{"compound": "Eu₂HF₃", "space_group": "Pn-3m", "method": "r2SCAN", "volume [Å³/atom]": 16.1}
{"compound": "CrMnFe₄As₂", "space_group": "P2₁/m", "method": "r2SCAN", "energy of formation [eV/atom]": -0.17}
{"compound": "GaSbO4", "space_group": "P21/c", "method": "r2SCAN", "density [g/cm³]": 6.54, "energy above competing phases [meV/atom]": -100, "cohesive energy [eV/atom]": 4.59, "expt.": "GaSbO4 (tetragonal, P42/mnm): density 6.57 g/cm³"}
{"compound": "YbSb₂O₄Cl", "space_group": "P2₁/c", "method": "r2SCAN", "theoretical band gap [eV]": 0.12}
{"compound": "Tl3OI", "space_group": "P63/mmc", "method": "r2SCAN+rVV10", "density [g/cm³]": 8.80, "energy above competing phases [meV/atom]": -8, "cohesive energy [eV/atom]": 2.98}
{"compound": "KRuO₂F", "space_group": "I4₁/a", "method": "r2SCAN", "net moment [μB/atom]": 0.00}
{"compound": "CsLiCdSe2", "space_group": "I-4m2", "method": "HSE06", "theoretical least direct gap [eV]": 2.63}
{"compound": "Gd₂NF₃", "space_group": "Pmc2₁", "method": "r2SCAN", "remark": "the magnetic order is undecided", "net moment [μB/atom]": 0.00}
{"compound": "RbLaTi₂O₆", "space_group": "Amm2", "method": "r2SCAN", "net moment [μB/atom]": 0.00}
{"compound": "CrFeB₂", "space_group": "I4₁md", "method": "PBE", "theoretical band gap [eV]": 0.00}
{"compound": "CeReFeB₆", "space_group": "Pmmm", "method": "r2SCAN", "energy of formation [eV/atom]": -0.48}
{"compound": "layered LiCrO2", "space_group": "R-3m", "system": "double counting: following, kelvin: 600", "method": "PBEsol+DMFT at 600 K, paramagnetic", "paramagnet's gap by DMFT [eV]": 2.9, "paramagnet's largest lasting local moment along one axis by DMFT [μB]": 2.9, "largest instantaneous local moment along one axis by DMFT [μB]": 3.04}
{"compound": "VMnFeSi", "space_group": "F-43m", "method": "PBE", "volume [Å³/atom]": 11.1}
{"compound": "PbHf(PO₄)₂", "space_group": "C2/m", "method": "r2SCAN+rVV10", "density [g/cm³]": 5.77, "energy above competing phases [meV/atom]": 19, "cohesive energy [eV/atom]": 6.01}
{"compound": "SrSiF6", "space_group": "R-3m", "method": "r2SCAN+rVV10", "theoretical least direct gap [eV]": 8.73}
{"compound": "tetragonal thallium indium selenide", "system": "element: Tl", "method": "PBEsol, harmonic", "lowest optical phonon at Γ (negative if imaginary) by PBEsol [cm⁻¹]": 19, "highest phonon at Γ without the LO shift by PBEsol [cm⁻¹]": 228, "lowest phonon among the waves that double the cell (negative if imaginary) by PBEsol [cm⁻¹]": 13, "most imaginary phonon (negative, or 0 if there is none) by PBEsol [cm⁻¹]": 0, "top of the phonon spectrum by PBEsol [cm⁻¹]": 228, "mean phonon frequency by PBEsol [cm⁻¹]": 100}